| Compound | Case | Method | Result |
|---|---|---|---|
| first intermediate (INT1) of H3PO4-promoted hydrolytic Si–N scission in the SiN_x model cluster Si(NH2)3-N(SiH3)2 in water | 3 further explicit waters, etchant at 1 mol/L, associative path; at this point: adduct | B3LYP-D4/C-PCM | Si(central)–N(leaving) bond length 1.757 Å; length of the new Si-O bond 1.877 Å; angle θ between the newly formed bond and the bond to the leaving group (LG) 93 degrees |
| the intermediate in the aqueous cleavage of the Si-N bond of Si(NH2)2-NH in the ring Si(NH2)2NH(SiH2NH) (a cluster model of silicon nitride) by OH⁻ | 3 further explicit waters, etchant at 1 mol/L, associative path; at this point: adduct | B3LYP-D4/C-PCM | Si(central)–N(leaving) bond length 1.782 Å; length of the new Si-O bond 1.780 Å; angle θ between the newly formed bond and the bond to the leaving group (LG) 94 degrees |
| TS2 for Si–N bond cleavage in Si(NH2)2F–NHSiH3 (silicon nitride cluster model) by OH⁻ in water | 2 further explicit waters, etchant at 1 mol/L, associative path; at this point: H transfer | B3LYP-D4/C-PCM | Si(central)–N(leaving) bond length 1.945 Å; imaginary frequency (absolute value) 840 cm^-1 |
| first transition state in the aqueous cleavage of the Si-N bond of Si(NH2)3-NHBH2 (a cluster model of SiBN) by acid hydrolysis with H3O⁺ | 3 further explicit waters, etchant at 1 mol/L, associative path; at this point: Si-O forms | B3LYP-D4/C-PCM | Si(central)–N(leaving) bond length 1.731 Å; imaginary frequency (absolute value) 51 cm^-1; Si···O distance for the bond being formed 2.653 Å; forming bond–leaving group bond angle 78 degrees |
| first transition state in the aqueous cleavage of the Si-N bond of Si(OH)3-NHSi(OH)3 (a cluster model of silicon nitride) by acid hydrolysis with H3O⁺ | 3 further explicit waters, etchant at 1 mol/L, associative path; at this point: Si-O forms | B3LYP-D4/C-PCM | Si(central)–N(leaving) bond length 1.879 Å; imaginary frequency (absolute value) 119 cm^-1; Si···O distance for the bond being formed 2.370 Å; forming bond–leaving group bond angle 176 degrees |
| transition state 1 of the SiF3-NHSiH3 + H2F3⁻ reaction in water (Si-N cleavage, silicon nitride cluster model) | 3 further explicit waters, etchant at 1 mol/L, associative path; at this point: Si-F forms and H transfer | B3LYP-D4/C-PCM | Si(central)–N(leaving) bond length 1.672 Å; imaginary frequency (absolute value) 92 cm^-1; Si···F distance for the bond being formed 2.509 Å; forming bond–leaving group bond angle 79 degrees |
| the seventh transition state in the aqueous cleavage of the Si-N bond of Si(NH2)2(OH)-N(SiH3)2 (a cluster model of silicon nitride) by water (helped by H3PO4) | 3 further explicit waters, etchant at 1 mol/L, associative path; at this point: H transfer | B3LYP-D4/C-PCM | Si(central)–N(leaving) bond length 1.878 Å; imaginary frequency (absolute value) 545 cm^-1 |
| the sixth intermediate in the aqueous cleavage of the Si-N bond of Si(NH2)F2-NH2 (a cluster model of silicon nitride) by F⁻ | 3 further explicit waters, etchant at 1 mol/L, associative path; at this point: adduct | B3LYP-D4/C-PCM | Si(central)–N(leaving) bond length 1.955 Å; length of the new Si-O bond 1.659 Å; angle θ between the newly formed bond and the bond to the leaving group (LG) 94 degrees |
| transition state 1 of the Si(NH2)2(OH)-NH2 + OH⁻ reaction in water (Si-N cleavage, silicon nitride cluster model) | 3 further explicit waters, etchant at 1 mol/L, associative path; at this point: Si-O forms and H transfer | B3LYP-D4/C-PCM | Si(central)–N(leaving) bond length 1.720 Å; imaginary frequency (absolute value) 176 cm^-1; Si···O distance for the bond being formed 2.466 Å; forming bond–leaving group bond angle 82 degrees |
| third TS of H3PO4-promoted hydrolytic Si–N bond scission in aqueous Si(NHSiH3)2(NH2)-NH2 (a molecular model of silicon nitride) | 3 further explicit waters, etchant at 1 mol/L, associative path; at this point: Si-O forms | B3LYP-D4/C-PCM | Si(central)–N(leaving) bond length 1.938 Å; imaginary frequency (absolute value) 93 cm^-1; Si···O distance for the bond being formed 2.433 Å; forming bond–leaving group bond angle 74 degrees |
| 2nd Si-N hydrolysis intermediate (Si nitride model cluster: Si(NH2)(OH)2-NH2, assisting species: H3PO4, solvent: water) | 3 further explicit waters, etchant at 1 mol/L, associative path; at this point: adduct | B3LYP-D4/C-PCM | Si(central)–N(leaving) bond length 2.008 Å |
| third TS of H3PO4-promoted hydrolytic Si–N bond scission in aqueous Si(NHSiH3)(NH2)2-NHSiH3 (a molecular model of silicon nitride) | 3 further explicit waters, etchant at 1 mol/L, associative path; at this point: 2 H transfers | B3LYP-D4/C-PCM | Si(central)–N(leaving) bond length 1.721 Å; imaginary frequency (absolute value) 666 cm^-1 |
| second intermediate species in Si–N bond rupture via H3PO4 attack on Si(NH2)F2-NHSiH3 (a molecular model of silicon nitride) in water | 3 further explicit waters, etchant at 1 mol/L, associative path; at this point: adduct | B3LYP-D4/C-PCM | Si(central)–N(leaving) bond length 1.821 Å |
| first transition state in the aqueous cleavage of the Si-N bond of SiH3-NHSiH3 (a cluster model of hydrogen-rich nitride or polysilazane) by water (helped by H3PO4) | 3 further explicit waters, etchant at 1 mol/L, associative path; at this point: Si-O forms | B3LYP-D4/C-PCM | Si(central)–N(leaving) bond length 1.863 Å; imaginary frequency (absolute value) 50 cm^-1; Si···O distance for the bond being formed 2.783 Å; forming bond–leaving group bond angle 161 degrees |
| second transition state of the Si-N bond-breaking wet-etch reaction between aqueous HF and Si(NH2)(OH)2-NHSiH3 (SiN_x cluster model) | 3 further explicit waters, etchant at 1 mol/L, associative path; at this point: H transfer | B3LYP-D4/C-PCM | Si(central)–N(leaving) bond length 1.902 Å; imaginary frequency (absolute value) 865 cm^-1 |
| the third intermediate in the aqueous cleavage of the Si-N bond of Si(NH2)3-NHBH2 (a cluster model of SiBN) by HF with H3O⁺ | 3 further explicit waters, etchant at 1 mol/L, its parts already together, associative path; at this point: adduct | B3LYP-D4/C-PCM | Si(central)–N(leaving) bond length 1.739 Å; length of the new Si-O bond 1.644 Å; angle θ between the newly formed bond and the bond to the leaving group (LG) 125 degrees |